Calculated properties

* baddeleyite-type hafnium oxide, interstitial rhodium (Rhᵢ), N↑ − N↓ equivalent to 0 μB at q = +3 and 1 μB at q = +2: HSE06 (remark: a lower electronic state was found; such barriers missed their lab check, and real ones can be far lower) non-radiative electron-capture barrier by Marcus theory, starting from charge state +3 0.76 eV
* α-quartz silica [P3₂21], phosphorus on the oxygen site (PO), N↑ − N↓ equivalent to 0 μB at q = +3 and 1 μB at q = +2: HSE06 (remark: it has rearranged away from the named sites; one charge is never the lowest (negative U); a lower electronic state was found; an unsure charge correction; one vibration describes it poorly; such barriers missed their lab check, and real ones can be far lower) non-radiative electron-capture barrier by Marcus theory, starting from charge state +3 1.94 eV, classical barrier to hole trapping by the defect in charge state +2, from configuration-coordinate curves 0.22 eV, Eb (Marcus), hole capture, q = +2 0.12 eV
* GaN (gallium nitride), vacancy-arsenic pair (VGa–AsN), N↑ − N↓ equivalent to 1 μB at q = 0 and 0 μB at q = -1: HISS (remark: the same atoms are lower as another defect; it has rearranged away from the named sites; other motions may carry the capture; the carrier moves to other atoms on the way, and a lower barrier may exist; one vibration describes it poorly; one charge is never the lowest (negative U); such barriers missed their lab check, and real ones can be far lower) Eb (Marcus), hole capture, q = -1 0.46 eV
* Si (silicon), nitrogen-antimony pair (Nᵢ–Sb_Si), N↑ − N↓ equivalent to 1 μB at q = +1 and 0 μB at q = 0: r2SCAN (remark: other motions may carry the capture; the carrier changes its orbital on the way; such barriers missed their lab check, and real ones can be far lower) non-radiative electron-capture barrier by Marcus theory, starting from charge state +1 0.04 eV
* 4H-silicon carbide, selenium on the carbon site (SeC), hexagonal C site, spin moment 1 μB in charge state +1 and 0 μB in charge state 0: HISS (remark: such barriers missed their lab check, and real ones can be far lower) non-radiative electron-capture barrier by Marcus theory, starting from charge state +1 0.00 eV
* monoclinic gallium oxide, lithium on the gallium site (LiGa), at the Ga site with 4 O neighbors (average distance 1.84 Å), spin moment 2 μB in the 0 charge state and 1 μB in the -1 charge state: HISS (remark: the host also self-traps holes; such barriers missed their lab check, and real ones can be far lower) Eb (Marcus), hole capture, q = -1 0.05 eV
* Ge (germanium), vacancy-carbon pair (VGe–CGe), N↑ − N↓ equivalent to 1 μB at q = -1 and 2 μB at q = -2: HSE06 (remark: the spin is unsure; other motions may carry the capture; depends on the cell's size; such barriers missed their lab check, and real ones can be far lower) Eb (Marcus), hole capture, q = -2 0.35 eV
* β-silicon nitride, silicon vacancy (VSi), N↑ − N↓ equivalent to 0 μB at q = -2 and 1 μB at q = -3: HISS (remark: a lower electronic state was found; other motions may carry the capture; one vibration describes it poorly; such barriers missed their lab check, and real ones can be far lower) Eb (Marcus), hole capture, q = -3 0.01 eV
* corundum (alumina), palladium on the aluminum site (PdAl), N↑ − N↓ equivalent to 2 μB at q = -1 and 1 μB at q = -2: r2SCAN (remark: such barriers missed their lab check, and real ones can be far lower) non-radiative electron-capture barrier by Marcus theory, starting from charge state -1 0.06 eV, Eb (Marcus), hole capture, q = -2 2.29 eV
* baddeleyite (zirconia), tungsten on the zirconium site (WZr), N↑ − N↓ equivalent to 2 μB at q = 0 and 3 μB at q = -1: r2SCAN (remark: the host also self-traps holes; from an extrapolated curve; such barriers missed their lab check, and real ones can be far lower) Eb (Marcus), hole capture, q = -1 2.16 eV
* InGaZnO₄ (IGZO) [P2/m], vacancy-nitrogen pair (VO–NO), ordered-cation model, O site with local environment Ga×2, Zn×2, mean 1.99 Å, and O site with local environment Ga×2, Zn×2, mean 2.03 Å, N↑ − N↓ equivalent to 1 μB at q = 0 and 0 μB at q = -1: r2SCAN (remark: one charge is never the lowest (negative U); one charge would lose its carrier to a band; from an extrapolated curve; such barriers missed their lab check, and real ones can be far lower) non-radiative electron-capture barrier by Marcus theory, starting from charge state 0 0.24 eV, classical barrier to hole trapping by the defect in charge state -1, from configuration-coordinate curves 0.30 eV, Eb (Marcus), hole capture, q = -1 0.28 eV